1. an O vacancy near the interface of SiO2 on Si0.75Ge0.25(001) strained to Si, 0.9 Å into the Si0.75Ge0.25 from interface 1, total charge 0, reaction: Si-Si + HF → Si-F + H-Si: RPBE + transition-state theory with a kT/h prefactor (remark: one path at one site in one model; not checked against measurements) log10 of the zero-point-corrected reverse rate per second (at 125 °C) -12.6, log10 of the zero-point-corrected reverse rate per second (at 400 °C) -1.9
2. O vacancy near the amorphous SiO<sub>2</sub>/amorphous InGaZnO<sub>4</sub> interface (model 2), 6.6 Å into the amorphous InGaZnO4 from interface 1, total charge +1, reaction: H in the O vacancy → the vacancy + H on a nearby anion: r2SCAN + transition-state theory with a kT/h prefactor (remark: one path at one site in one model; the products have a lower arrangement; not checked against measurements) log10 of the zero-point-corrected reverse rate per second (at 125 °C) 2.1, log10 of the zero-point-corrected reverse rate per second (at 400 °C) 6.8
3. missing O atom near the interface of amorphous HfO<sub>2</sub> with amorphous InGa<sub>3</sub>Zn<sub>2</sub>O<sub>8</sub>, 1.0 Å into the amorphous HfO2 from interface 1, total charge +1, reaction: H in the O vacancy → the vacancy + H on a nearby anion: r2SCAN + transition-state theory with a kT/h prefactor (remark: one path at one site in one model; the products have a lower arrangement; not checked against measurements) log10 of the zero-point-corrected reverse rate per second (at 125 °C) 8.3, log10 of the zero-point-corrected reverse rate per second (at 400 °C) 10.4
4. V_O near the interface of orthorhombic Hf<sub>0.5</sub>Zr<sub>0.5</sub>O<sub>2</sub> with its (100) face on amorphous SiO<sub>2</sub>, 0.3 Å into the orthorhombic Hf0.5Zr0.5O2 from interface 1, total charge 0, reaction: the O vacancy + H2 → 2 H on its cations: r2SCAN + transition-state theory with a kT/h prefactor (remark: one path at one site in one model; the bonds that change differ from those named; not checked against measurements) log10 of the zero-point-corrected reverse rate per second (at 125 °C) -7.6, log10 of the zero-point-corrected reverse rate per second (at 400 °C) 1.0
5. O₂Si≡Si• centre near the SiO<sub>2</sub>/Si(001) interface, model 2, 0.9 Å into the amorphous SiO2 from interface 1, total charge 0, reaction: Si-H + H2O → Si-OH + H2: r2SCAN + transition-state theory with a kT/h prefactor (remark: one path at one site in one model; the products have a lower arrangement; not checked against measurements) log10 of the zero-point-corrected reverse rate per second (at 125 °C) -4.5, log10 of the zero-point-corrected reverse rate per second (at 400 °C) 2.9
6. V_O near the Si<sub>4</sub>O<sub>5</sub>N<sub>2</sub>/Si(001) interface, 0.3 Å into the amorphous Si4O5N2 from interface 1, total charge 0, reaction: Si-Si + NH3 → Si-NH2 + H-Si: HISS + transition-state theory with a kT/h prefactor (remark: one path at one site in one model; an end point may not be fully relaxed; more than one step, with one saddle converged; not checked against measurements) log10 of the zero-point-corrected reverse rate per second (at 125 °C) -26.6, log10 of the zero-point-corrected reverse rate per second (at 400 °C) -10.3